Calculated properties

compound & system & functional & remark & result \\
\hline
BP atop S-W-Se (bottom to top) WSSe, AbA Ca stacking & stacking sequence read from the bottom up, capital letters denote anions, lattice-matched by strain & HSE06-D3(BJ) on r2SCAN+rVV10 geometries & not checked against measurements & electrostatic potential step (vacuum above minus below) 826.6 mV \\
antiparallel bilayer of H-WTe2 on ZrS2 in AbC AcA stacking & stacking sequence read from the bottom up, capital letters denote anions, lattice-matched by strain & optB86b-vdW & not checked against measurements; rough, as the gap is nearly or fully closed & electrostatic potential step (vacuum above minus below) 558.2 mV; interlayer shear mode of rigid layers 19.1 cm-1; interlayer breathing mode of rigid layers 34.7 cm-1 \\
a bilayer of HfSSe (S-Hf-Se from the bottom) on GaSe in AbbA AbC stacking & sites lettered from the bottom, anions in capitals, strained to a common lattice & rev-vdW-DF2 & not checked against measurements & electrostatic potential step (vacuum above minus below) -160.7 mV \\
MoSe2 (5L, AbA-BcB-AbA-BcB-CaC) & stacking sequence read from the bottom up, capital letters denote anions & HSE06-D3(BJ) on r2SCAN+rVV10 geometries & not checked against measurements & electrostatic potential step (vacuum above minus below) -94.8 mV; out-of-plane 2D polarization (positive upward) -0.839 pC/m \\
SnSSe on ZrS2 with the Se plane at the interface (Se-Sn-S upward), AbC BcA stacking & stacking sequence read from the bottom up, capital letters denote anions, lattice-matched by strain & optB86b-vdW & not checked against measurements & electrostatic potential step (vacuum above minus below) -365.2 mV; interlayer shear mode of rigid layers 12.7 cm-1; interlayer breathing mode of rigid layers 33.6 cm-1 \\
bilayer of HfSSe (S-Hf-Se from the bottom) in AbC CbA stacking & stacking sequence read from the bottom up, capital letters denote anions & HSE06-D3(BJ) on r2SCAN+rVV10 geometries & not checked against measurements & electrostatic potential step (vacuum above minus below) -92.7 mV \\
bilayer of GaSe-type GaInS2 (S-Ga-In-S from the bottom) on GaSe in AbbA AccA stacking & stacking sequence read from the bottom up, capital letters denote anions, lattice-matched by strain & rev-vdW-DF2 & not checked against measurements & electrostatic potential step (vacuum above minus below) -297.2 mV \\
a parallel bilayer of CdI2-type ZnBr2 on ZrS2 in AbC BcA stacking & sites lettered from the bottom, anions in capitals, strained to a common lattice & rev-vdW-DF2 & not checked against measurements & electrostatic potential step (vacuum above minus below) 58.2 mV; interlayer shear mode of rigid layers 12.9 cm-1; interlayer breathing mode of rigid layers 33.6 cm-1 \\
MgCl2 on PtS2, parallel, at the midpoint between AbC AbC and AbC BcA stacking & stacking sequence read from the bottom up, capital letters denote anions, lattice-matched by strain & HSE06-D3(BJ) on r2SCAN+rVV10 geometries & not checked against measurements & electrostatic potential step (vacuum above minus below) 110.6 mV \\
a bilayer of SnSSe (S-Sn-Se from the bottom) on SnS2 in AbC BaC stacking & sites lettered from the bottom, anions in capitals, strained to a common lattice & optB86b-vdW & not checked against measurements & electrostatic potential step (vacuum above minus below) 305.6 mV; interlayer shear mode of rigid layers 20.1 cm-1; interlayer breathing mode of rigid layers 30.9 cm-1 \\
van der Waals heterobilayer of CdCl2 on ZrSe2, antiparallel, AbC CbA stacked & stacking sequence read from the bottom up, capital letters denote anions, lattice-matched by strain & optB86b-vdW & not checked against measurements & electrostatic potential step (vacuum above minus below) 90.9 mV \\
a bilayer of GaSe-type Ga2SSe (S-Ga-Ga-Se from the bottom) on ZrS2 in AbC CaaC stacking & sites lettered from the bottom, anions in capitals, strained to a common lattice & optB86b-vdW & not checked against measurements & electrostatic potential step (vacuum above minus below) 402.7 mV \\
stack of α-In2Se3 (fourfold side up), α-In2Se3 (fourfold side down) and α-In2Se3 (fourfold side down) (bottom to top) in AcBbA CaAbC BcCaB stacking & stacking sequence read from the bottom up, capital letters denote anions & optB86b-vdW & not checked against measurements; rough, as the gap is nearly or fully closed & electrostatic potential step (vacuum above minus below) -579.9 mV; out-of-plane 2D polarization (positive upward) -5.135 pC/m \\
Janus MoSSe homobilayer with atomic sequence Se-Mo-S-S-Mo-Se and stacking sequence AbA BcB from bottom to top & P = 8 GPa along the layer normal, ABC notation starting at the bottom, uppercase for anion sites & HSE06-D3(BJ) on r2SCAN+rVV10 geometries & not checked against measurements & electrostatic potential step (vacuum above minus below) -149.6 mV \\
a bilayer of GaSe-type Ga2SSe (S-Ga-Ga-Se from the bottom) on GaSe in AbbA AccA stacking & sites lettered from the bottom, anions in capitals, strained to a common lattice & rev-vdW-DF2 & not checked against measurements & electrostatic potential step (vacuum above minus below) 279.7 mV \\
a bilayer of ZrSSe (S-Zr-Se from the bottom) on ZrSe2 in AbC CbA stacking & sites lettered from the bottom, anions in capitals, strained to a common lattice & HSE06-D3(BJ) on r2SCAN+rVV10 geometries & not checked against measurements & electrostatic potential step (vacuum above minus below) -73.4 mV \\
bilayer of α-In2Se3-type Ga2Te3 (fourfold side down) in AbBcA AbBcA stacking & stacking sequence read from the bottom up, capital letters denote anions & optB86b-vdW & not checked against measurements; rough, as the gap is nearly or fully closed; a layer's own planes slip at some shifts, so it may keep its form only by symmetry & electrostatic potential step (vacuum above minus below) -865.0 mV \\
PtSe2-supported PtSSe layer (Se-Pt-S bottom to top) in AbC AbC registry & stacking sequence read from the bottom up, capital letters denote anions, lattice-matched by strain & optB86b-vdW & not checked against measurements & electrostatic potential step (vacuum above minus below) -688.4 mV; interlayer shear mode of rigid layers 23.5 cm-1; interlayer breathing mode of rigid layers 23.6 cm-1 \\
bilayer with PtSe2 below and SnSSe above, AbC AcB stacking, SnSSe layered Se-Sn-S from the bottom & stacking sequence read from the bottom up, capital letters denote anions, lattice-matched by strain & HSE06-D3(BJ) on r2SCAN+rVV10 geometries & not checked against measurements & electrostatic potential step (vacuum above minus below) -148.4 mV \\
vdW heterobilayer (top layer MgBr2, bottom layer ZrSe2, 0° twist, AbC AbC stacking) & stacking sequence read from the bottom up, capital letters denote anions, lattice-matched by strain & HSE06-D3(BJ) on r2SCAN+rVV10 geometries & not checked against measurements & electrostatic potential step (vacuum above minus below) 95.6 mV \\
bilayer of PtSSe (Se-Pt-S from the bottom) on GaS in AbbA AbC stacking & stacking sequence read from the bottom up, capital letters denote anions, lattice-matched by strain & optB86b-vdW & not checked against measurements & electrostatic potential step (vacuum above minus below) -780.8 mV \\
bilayer of GaSe-type GaInS2 (S-Ga-In-S from the bottom) on HfSe2 in AbC CaaC stacking & stacking sequence read from the bottom up, capital letters denote anions, lattice-matched by strain & optB86b-vdW & not checked against measurements & electrostatic potential step (vacuum above minus below) -237.0 mV \\
a 6-layer stack of WS2 in AbA BcB CaC AbA CaC BcB stacking & sites lettered from the bottom, anions in capitals & HSE06-D3(BJ) on r2SCAN+rVV10 geometries & not checked against measurements & electrostatic potential step (vacuum above minus below) -49.6 mV; out-of-plane 2D polarization (positive upward) -0.439 pC/m \\
a bilayer of HfSSe (S-Hf-Se from the bottom) on HfSe2 midway between AbC AbC and AbC BcA stacking & sites lettered from the bottom, anions in capitals, strained to a common lattice & optB86b-vdW & not checked against measurements & electrostatic potential step (vacuum above minus below) -29.8 mV \\
a bilayer of H-MoSTe (S-Mo-Te from the bottom) in AbA BaB stacking & sites lettered from the bottom, anions in capitals & r2SCAN+rVV10 & not checked against measurements; rough, as the gap is nearly or fully closed & electrostatic potential step (vacuum above minus below) 2605.0 mV; electron transfer from the lower layer to the upper 11.90 ×10¹² cm⁻² \\
an antiparallel bilayer of CdI2 in AbC AcB stacking & sites lettered from the bottom, anions in capitals & optB86b-vdW & not checked against measurements & electrostatic potential step (vacuum above minus below) 7.2 mV; interlayer shear mode of rigid layers 11.9 cm-1; interlayer breathing mode of rigid layers 22.5 cm-1; mean electrostatic potential at the upper layer's atoms minus the lower's 8.4 mV \\
a bilayer of GaSe-type In2SSe (S-In-In-Se from the bottom) in AbbA AccA stacking & sites lettered from the bottom, anions in capitals & optB86b-vdW & not checked against measurements & electrostatic potential step (vacuum above minus below) 474.2 mV \\
bilayer of α-In2Se3-type Al2Te3 (fourfold side down) midway between AbBcA BaAcB and AbBcA CbBaC stacking & stacking sequence read from the bottom up, capital letters denote anions & HSE06-D3(BJ) on r2SCAN+rVV10 geometries & not checked against measurements; rough, as the gap is nearly or fully closed & electrostatic potential step (vacuum above minus below) -2828.1 mV \\